First-principles data

* Ba2 Pb1 Si1 Zn2 in P-6m2, +2.25% shear, axes [1-100] and [11-20]: r2SCAN electronic DOS in a window of about ±0.2 eV centered on the Fermi energy 0.280 states/eV per atom, total energy per atom referenced to zero strain 1.546 meV per atom, τ 0.716 GPa
* MoPt2-type VPt2, (010) biaxial strain, ε = -2.25%: HSE06 electronic DOS in a window of about ±0.2 eV centered on the Fermi energy 0.462 states/eV per atom, avg. Fermi velocity v_F 6.923 10⁵ m/s, total energy per atom referenced to zero strain 17.31 meV per atom, average of the two in-plane principal stresses (tension taken as positive) -9.426 GPa
* Pt3CuAl2 in P3m1: OFR2 electronic DOS in a window of about ±0.2 eV centered on the Fermi energy 0.477 states/eV per atom
* Ca1 Ir1 Si3 in I4mm: LDA (VWN) electronic DOS in a window of about ±0.2 eV centered on the Fermi energy 0.376 states/eV per atom
* Mo4 W5 in I4/mmm: r2SCAN electronic DOS in a window of about ±0.2 eV centered on the Fermi energy 0.455 states/eV per atom
* Al2 As1 Ga2 N3 in Pmm2: LAK electronic DOS in a window of about ±0.2 eV centered on the Fermi energy 0.068 states/eV per atom
* RbAs in Cmcm: PBEsol electronic DOS in a window of about ±0.2 eV centered on the Fermi energy 0.372 states/eV per atom
* Ti2MoAu in P4/mmm: r²SCAN+SOC electronic DOS in a window of about ±0.2 eV centered on the Fermi energy 0.786 states/eV per atom, avg. Fermi velocity v_F 3.138 10⁵ m/s
* C3 Hf1 Ta1 V1 in Imm2: HSEsol electronic DOS in a window of about ±0.2 eV centered on the Fermi energy 0.287 states/eV per atom
* Co1 Zr2 in I4/mmm, in the Ti2Co lattice: LDA electronic DOS in a window of about ±0.2 eV centered on the Fermi energy 0.840 states/eV per atom, avg. Fermi velocity v_F 3.896 10⁵ m/s
* N2 Zr3 in R3m: r²SCAN+rVV10 electronic DOS in a window of about ±0.2 eV centered on the Fermi energy 0.689 states/eV per atom
* BaMg2Zn in R3m: LDA electronic DOS in a window of about ±0.2 eV centered on the Fermi energy 0.864 states/eV per atom, avg. Fermi velocity v_F 3.743 10⁵ m/s
* MoSi2-type Ti2Pd, (100) biaxial strain, ε = -4.5%: HSE06 electronic DOS in a window of about ±0.2 eV centered on the Fermi energy 0.542 states/eV per atom, avg. Fermi velocity v_F 5.021 10⁵ m/s, total energy per atom referenced to zero strain 54.58 meV per atom, average of the two in-plane principal stresses (tension taken as positive) -11.85 GPa
* Ga1 P1 Ta1 in P4/nmm, in the TaSiP lattice: WC electronic DOS in a window of about ±0.2 eV centered on the Fermi energy 0.358 states/eV per atom
* C1 Sn7 in P-43m, +4.5% shear, axes [001] and [110]: r²SCAN+rVV10 electronic DOS in a window of about ±0.2 eV centered on the Fermi energy 0.298 states/eV per atom, total energy per atom referenced to zero strain 4.747 meV per atom, τ 1.176 GPa
* Al1 Gd1 Pd1 Zn2 in Imm2: HSE06 electronic DOS in a window of about ±0.2 eV centered on the Fermi energy 0.457 states/eV per atom, spin polarization around the Fermi energy 0.62 %, G_Hill 23.97 GPa, VRH-averaged elastic modulus E 65.80 GPa, largest atomic spin magnetic moment 7.188 Bohr magnetons, Poisson's ratio (Hill) 0.373